DFT results

- Hf3Te2 (I4/mmm), sheet, 1 layer: LDA (remark: doubtful: it includes the strain energy of another functional's geometry) formation energy -0.6 eV per atom
- Ti3MoWRh (I4/mmm): r2SCAN formation energy -0.3 eV per atom
- Pd$_{8}$AuIn$_{2}$ (Immm, no. 71): BLYP (remark: doubtful: it includes the strain energy of another functional's geometry) formation energy -0.2 eV per atom
- HgZn4S3Te2 (R3m): SevenNet-l3i5 (machine-learned potential) formation energy -0.5 eV per atom